Calculated properties

Formula	Symmetry	Functional	Result
CuAg$_{4}$F$_{5}$	I4/m	r2SCAN meta-GGA	electron occupation of the 4d subshell per silver atom 9.8; DOS-weighted average of E − E$_{F}$ over occupied Ag 4d states -2.77 eV; electron occupation of the 3d subshell per copper atom 9.1; DOS-weighted average of E − E$_{F}$ over occupied Cu 3d states -2.50 eV; electron occupation of the 2p subshell per fluorine atom 5.7; DOS-weighted average of E − E$_{F}$ over occupied F 2p states -4.45 eV
MnCo$_{2}$Si	P4/mmm	r2SCAN meta-GGA	electron occupation of the 3d subshell per cobalt atom 7.9; DOS-weighted average of E − E$_{F}$ over occupied Co 3d states -2.27 eV; electron occupation of the 3d subshell per manganese atom 5.8; DOS-weighted average of E − E$_{F}$ over occupied Mn 3d states -2.54 eV; electron occupation of the 3p subshell per silicon atom 3.0; DOS-weighted average of E − E$_{F}$ over occupied Si 3p states -4.94 eV